Computed values

Formula; Symmetry; System; Method; Result
Ni4GeSi; P-6m2; -; LDA (VWN); mean density of states in a window of roughly ±0.2 eV centred on EF 0.589 states/eV per atom
tetragonal InBP2; No. 115; +4.5% (001) biaxial strain, out-of-plane dimension fixed; PBEsol; "mean density of states in a window of roughly ±0.2 eV centred on EF 0.070 states/eV per atom; ΔE vs. the undeformed cell 43.36 meV/atom; mean in-plane stress (negative in compression) 8.244 GPa"
B2 NiTi; No. 221; -; r2SCAN; "mean density of states in a window of roughly ±0.2 eV centred on EF 1.267 states/eV per atom; mean Fermi speed 3.579 10⁵ m/s"
hexagonal WReSe2Te2; No. 187; -; r2SCAN+D3(BJ); mean density of states in a window of roughly ±0.2 eV centred on EF 0.488 states/eV per atom